Simulation summary

Crystal; Space group; Case; Theory; Remark; Result
CaPtAs; P-6m2; -; DFT (r2SCAN); doubtful; average DOS within approximately ±0.4 eV of the Fermi level 0.400 states/eV per atom
Zr4SnSe5Te5; P3m1; As substituting for Te (site 5 of 5), 1 in 15; HSEsol; -; average DOS within approximately ±0.4 eV of the Fermi level 0.162 states/eV per atom
SrInSn4; Immm; -; DFT (r2SCAN); -; average DOS within approximately ±0.4 eV of the Fermi level 0.405 states/eV per atom
YSc2Zn; P4mm; neutral hydrogen interstitial, 32-atom cell; r2SCAN+SOC; -; average DOS within approximately ±0.4 eV of the Fermi level 1.206 states/eV per atom
CaAg2ZnF8; C2/m; neutral vacant silver site, 24-atom cell; DFT (r2SCAN); -; average DOS within approximately ±0.4 eV of the Fermi level 0.305 states/eV per atom
Sc2CuGa2; P4/mbm; neutral vacant gallium site, 30-atom cell; hybrid DFT (HSE06); -; average DOS within approximately ±0.4 eV of the Fermi level 0.466 states/eV per atom
NbPd14Zn; P4/mmm; indium atom occupying a palladium lattice site (site 1 of 5), 1 in 28; DFT-PBEsol; doubtful: the average over energy may be far from the value at the Fermi level itself, and can even change the other way; average DOS within approximately ±0.4 eV of the Fermi level 0.950 states/eV per atom
SrPd2ZnGa; I-4m2; -; optB88-vdW; -; average DOS within approximately ±0.4 eV of the Fermi level 0.438 states/eV per atom
AmP; Fm-3m; neutral Am vacancy, 32-atom cell; DFT (LDA); -; "average DOS within approximately ±0.4 eV of the Fermi level 2.072 states/eV per atom; electron spin polarization in an energy window around EF 90.26 %; total magnetization of the cell 87.16 Bohr magnetons; maximum spin magnetic moment on a single atom 5.604 Bohr magnetons"
Mg4PtSn; R-3m; indium atom occupying a magnesium lattice site (10-fold site), 3.57% In; DFT (r2SCAN); doubtful: the k-mesh, or the interpolation on it, may be too coarse; average DOS within approximately ±0.4 eV of the Fermi level 0.358 states/eV per atom
SrLa5Au6; C2/m; silver atom occupying a gold lattice site (next to 6 Au, 6 La and 2 Sr), 1 in 18; DFT (r2SCAN); -; average DOS within approximately ±0.4 eV of the Fermi level 0.765 states/eV per atom
V2WMoSi8; P2/m; bismuth atom occupying a silicon lattice site (next to 1 Mo, 5 Si, 2 V and 2 W), 1 in 16; r2SCAN+SOC; -; average DOS within approximately ±0.4 eV of the Fermi level 0.293 states/eV per atom
Ti2W5; Fmmm; zirconium atom occupying a titanium lattice site, 12.5% Zr; DFT-PBEsol; -; average DOS within approximately ±0.4 eV of the Fermi level 0.830 states/eV per atom
Ba2TiFeO6; Fm-3m; V substituting for Ti, 1 in 4; DFT (r2SCAN); -; "average DOS within approximately ±0.4 eV of the Fermi level 0.158 states/eV per atom; electron spin polarization in an energy window around EF 81.75 %; total magnetization of the cell 17 Bohr magnetons; maximum spin magnetic moment on a single atom 3.713 Bohr magnetons"
La3Pd2Ag; R-3c; -; DFT (r2SCAN); -; average DOS within approximately ±0.4 eV of the Fermi level 0.873 states/eV per atom
fluorite plutonia; -; -; DFT (r2SCAN); doubtful; "average DOS within approximately ±0.4 eV of the Fermi level 0.805 states/eV per atom; electron spin polarization in an energy window around EF 100 %"
LaRuCoB2; I-4m2; neutral native lanthanum interstitial, 25-atom cell; v2-sregTM; -; average DOS within approximately ±0.4 eV of the Fermi level 0.458 states/eV per atom
SrCa2Zn9; C2/m; Hg substituting for Zn (site 3 of 3), 1 in 27; SG4; -; average DOS within approximately ±0.4 eV of the Fermi level 0.428 states/eV per atom
V2W; Fd-3m; iron atom occupying a tungsten lattice site, 25% Fe; DFT (r2SCAN); -; "average DOS within approximately ±0.4 eV of the Fermi level 0.677 states/eV per atom; electron spin polarization in an energy window around EF 29.12 %; total magnetization of the cell 3.536 Bohr magnetons; maximum spin magnetic moment on a single atom 3.026 Bohr magnetons"
Ca2CuGa3Al4; C222; -; DFT (r2SCAN); -; average DOS within approximately ±0.4 eV of the Fermi level 0.249 states/eV per atom
A15 Nb3Ge; Pm-3n; -; HSEsol; -; average DOS within approximately ±0.4 eV of the Fermi level 0.895 states/eV per atom
Hf2Zn3Al3; Pmmm; nickel atom occupying a zinc lattice site (next to 4 Al, 4 Hf and 4 Zn), 1 in 12; DFT (r2SCAN); doubtful: the average over energy may be far from the value at the Fermi level itself, and can even change the other way; average DOS within approximately ±0.4 eV of the Fermi level 0.296 states/eV per atom
Sc4ZrCu5; P4/mmm; neutral Sc-on-Zr antisite, 40-atom cell; MS-B86bl; -; average DOS within approximately ±0.4 eV of the Fermi level 0.802 states/eV per atom
Hf4Zr4CN7; Cm; neutral oxygen interstitial, 48-atom cell; HISS; -; average DOS within approximately ±0.4 eV of the Fermi level 0.226 states/eV per atom
Y4Zn3Sn; R-3m; calcium atom occupying an yttrium lattice site (next to 1 Sn, 6 Y and 7 Zn), 1 in 16; DFT (r2SCAN); -; average DOS within approximately ±0.4 eV of the Fermi level 0.586 states/eV per atom
BaSrPt; P3m1; neutral vacant strontium site, 27-atom cell; hybrid DFT (HSE06); -; average DOS within approximately ±0.4 eV of the Fermi level 0.428 states/eV per atom
Au13In3; P-6m2; magnesium atom occupying an indium lattice site (site 1 of 2), 1 in 6; DFT-PBEsol; doubtful; average DOS within approximately ±0.4 eV of the Fermi level 0.288 states/eV per atom
UCuP2; I4/mmm; arsenic atom occupying a phosphorus lattice site (4-fold site), 25% As; DFT-PBEsol; -; "average DOS within approximately ±0.4 eV of the Fermi level 1.379 states/eV per atom; electron spin polarization in an energy window around EF 57.02 %; total magnetization of the cell 3.151 Bohr magnetons; maximum spin magnetic moment on a single atom 1.375 Bohr magnetons"
Zr3TiMo2N6; C2/m; -; DFT (r2SCAN); -; average DOS within approximately ±0.4 eV of the Fermi level 0.391 states/eV per atom
NbWGeSi3; P4mm; -; vdW-DF3-opt1; -; average DOS within approximately ±0.4 eV of the Fermi level 0.261 states/eV per atom
Ta5Mo; C2/m; scandium atom occupying a tantalum lattice site (site 3 of 3), 1 in 20; DFT (r2SCAN); -; average DOS within approximately ±0.4 eV of the Fermi level 1.036 states/eV per atom
Rh3Al4; C2/m; -; DFT (r2SCAN); -; average DOS within approximately ±0.4 eV of the Fermi level 0.408 states/eV per atom